Simulation summary

With HSE06, we obtain for MgCd2PClI2 (Pm) (on the lattice of MgCd2AsClI2) a calculated band gap of 2.43 eV.
With HSE06, we obtain for SnSi₇ (Pmm2, no. 25) (P = 1 GPa) a calculated band gap of 0.82 eV.
Calculations on tetragonal GeS₂ (I-42d, no. 122) with HSE06+D3(BJ) yield a calculated band gap of 3.61 eV. Experimentally, GeS2 (amorphous) has an optical gap of 3.07 eV.
With optB88-vdW, we obtain for Cu₂Ag₂Sr₃P₄ (P-3m1, no. 164) a calculated band gap of 0.00 eV.